Task: estimate the HSE06 result for substitutional F on the O site complexed with substitutional F on the O site in theta-Al$_{2}$O$_{3}$ (charge -1, spin 1/2, on the O site with 3 Al at a mean 1.83 Å and the O site with 3 Al at a mean 1.79 Å, about C1 symmetry, nucleus: Al with 2 O at 1.83 to 1.87 Å, 1 F at 1.98 Å and 1 Al at 2.46 Å, with the most spin) (remark: the sign means little, as η is near 1).
Answer: quadrupole coupling eQVzz/h of ²⁷Al 19.0 MHz and field-gradient asymmetry η 0.92

Q: What does HSE06 give for substitutional Zr on the Al site complexed with substitutional C on the N site in 2H-AlN (charge -1, spin 1/2, about Cs symmetry, nucleus: Al with 4 N at 1.86 to 1.91 Å, 3.01 Å from the atom with the most spin)?
A: The quadrupole coupling eQVzz/h of ²⁷Al is -2.15 MHz, the field-gradient asymmetry η is 0.08, the net spin on the atom (in its Voronoi cell) is 0.018 electrons, the net s spin on the atom (in its PAW sphere) is 0.003 electrons and the net d spin on the atom (in its PAW sphere) is 0.006 electrons.